Simulation summary

When ordered Sn0.25Ge0.5625Si0.1875 (Cm, No. 8) (biaxially strained by -2% in the (100) plane) is calculated with PBE, the longest distance from Sn to its first shell of neighbours is 2.788 Å and the strain normal to the (100) plane is 0.862 %.

When SiGe (P63/mmc) is calculated with RPBE, the density of states within about 0.2 eV of the Fermi level is 0.369 states/eV per atom and the mean Fermi velocity is 11.17 10⁵ m/s.

When ordered Cd0.5Zn0.5S (P3m1, No. 156) (biaxially strained by -1.5% in the (0001) plane) is calculated with PBE, the strain normal to the (0001) plane is 1.039 %.

When LiN3Si2 (Cmc21, No. 36) (+2.25% [100]/[001] shear strain) is calculated with PET-OMat-S (machine-learned potential), the energy relative to the unstrained cell is 1.656 meV/atom and the shear stress is 2.354 GPa.

When β-magnesium orthosilicate (uniaxial [001] strain of +1%, laterally clamped) is calculated with PBEsol, the mean distance to the nearest neighbour is 1.791 Å, the shortest distance from Mg to its first shell of neighbours is 2.022 Å and the longest distance from Mg to its first shell of neighbours is 2.146 Å.

When Co6MoTi (P-6m2, No. 187) is calculated with r²SCAN, the density of states within about 0.2 eV of the Fermi level is 0.790 states/eV per atom.

We ran PBE on CoCu (P-3m1, No. 164) and found that its density of states within about 0.4 eV of the Fermi level is 0.670 states/eV per atom and its largest spin moment on one atom is 1.684 μB.

We ran PBE on a 2D slab of Br2Pd5Zn and found that its work function is 5.0 eV.

We ran HSE03 on a 2D slab of scandium(III) chloride and found that its calculated band gap is 5.2 eV.

When Co9NbTa2 (R3m, No. 160) is calculated with MACE-MPA-0 (machine-learned potential), the shear modulus (Hill average) is 101.7 GPa, the Young's modulus (Hill average) is 266.9 GPa, the elastic constant C11 is 401.4 GPa, the elastic constant C12 is 183.1 GPa, the elastic constant C13 is 144.8 GPa and the elastic constant C33 is 385.2 GPa.

We ran PBE on CrHf3N4 (C2/m, No. 12) and found that its net moment is 0.1 μB/atom.

We ran GW (G0W0 from PBE) on ordered In1.5Ga0.5O3 (R3, No. 146) and found that its calculated smallest direct gap is 2.310 eV.

When Co2Ni3Si10 (Immm, No. 71) (biaxially strained by +2% in the (001) plane) is calculated with GFN1-xTB (tight binding), the energy relative to the unstrained cell is 4.818 meV/atom and the mean in-plane stress, positive in tension is 2.705 GPa.

We ran CHGNet 0.3.0 (machine-learned potential) on a sheet of BiSbTe3 (+1.5% uniaxial strain in its plane, at right angles to a shortest lattice vector) and found that its energy relative to the unstrained cell is 0.320 meV/atom and its uniaxial stress, positive in tension is 0.196 N/m.

When AuGaSSe (R3m, No. 160) (fixed InGaSSe cell) is calculated with PBE+D3(BJ), the mean distance to the nearest neighbour is 2.462 Å and the mean distance from the Au site to its 4 nearest neighbours is 2.504 Å.

When AlLuNiRe (F-43m, No. 216) (biaxially strained by +3.6% in the (001) plane) is calculated with PET-MAD-S 1.6 (machine-learned potential), the energy relative to the unstrained cell is 23.99 meV/atom and the mean in-plane stress, positive in tension is 6.778 GPa.